Computed values

Task: estimate the r²SCAN+U+rVV10 result for monoclinic CuNi2Se2O6Cl2 (#12).
Answer: V/N 14.1 Å³ per atom

Task: estimate the r²SCAN result for KPuTiO5 (C2/c).
Answer: shortest Ti–O distance 1.81 Å, shortest Pu–O distance 2.07 Å and shortest K–O distance 2.60 Å

Q: What does r²SCAN+U give for trigonal WTiNiO6 (#163)?
A: The energy separation to the next valence band of the same spin is 0.04 eV.

Task: estimate the r²SCAN result for Sr2CuAu (P21/m).
Answer: interband imaginary permittivity ε″ at 0.5 eV 19, interband imaginary permittivity ε″ at 0.75 eV 36, interband imaginary permittivity ε″ at 1 eV 28, interband imaginary permittivity ε″ at 1.25 eV 15, interband imaginary permittivity ε″ at 1.5 eV 12 and interband imaginary permittivity ε″ at 2 eV 12

Q: What does r²SCAN give for monoclinic Al2Au8Ag3 (#10)?
A: The real part ε_1 of the complex permittivity for 633 nm light is -18 and the Im(ε) at 633 nm is 10.

Q: What does r²SCAN+U give for monoclinic MgCuSi2O6 (#15)?
A: The mean atoms-in-molecules (AIM) charge on Cu is 1.32 e, the mean atoms-in-molecules (AIM) charge on Mg is 1.78 e, the mean atoms-in-molecules (AIM) charge on Si is 3.32 e and the mean atoms-in-molecules (AIM) charge on O is -1.62 e.

Task: estimate the r²SCAN result for triclinic GaNpU (#2).
Answer: uranium 6d density of states at the Fermi energy per eV per uranium atom 0.25, uranium 5f density of states at the Fermi energy per eV per uranium atom 1.70, neptunium 6d density of states at the Fermi energy per eV per neptunium atom 0.21, neptunium 5f density of states at the Fermi energy per eV per neptunium atom 1.15, gallium 4s density of states at the Fermi energy per eV per gallium atom 0.020 and gallium 4p density of states at the Fermi energy per eV per gallium atom 0.17

Task: estimate the r²SCAN result for ScRh4ZnAl2 (P4/mmm).
Answer: mean atoms-in-molecules (AIM) charge on Sc 1.58 e, mean atoms-in-molecules (AIM) charge on Rh -1.43 e, mean atoms-in-molecules (AIM) charge on Zn 0.44 e and mean atoms-in-molecules (AIM) charge on Al 1.84 e